DFT results

We ran SevenNet-l3i5+D3(BJ) (machine-learned potential) on Ga2SeS (No. 186) ([1-100] axis strained uniaxially by +2%) and found that its energy relative to the unstrained cell is 2.048 meV/atom and its uniaxial stress, positive in tension is 1.419 GPa.
We ran PET-MAD-S 1.6 (machine-learned potential) on orthorhombic zinc silicon nitride (No. 33) ([001] axis strained uniaxially by -3%) and found that its energy relative to the unstrained cell is 11.35 meV/atom and its uniaxial stress, positive in tension is -11.63 GPa.